Computed values

We ran DFT-PBEsol on a neutral missing Cu atom in L21 HfCu2Al (calculated in a cell of 32 atoms) and found that its N(E) within ~0.4 eV of E_F is 0.298 states/eV per atom.
We ran r²SCAN+rVV10 on orthorhombic TlO4Cl in Pnma and found that its calculated band gap is 5.28 eV.